First-principles data

CaMgTa2N4 (calcium magnesium tantalum nitride) (space group I-4m2, no. 119), ε_biax = -0.75% in the (001) plane | PBE | strain perpendicular to the (001) plane 0.326 %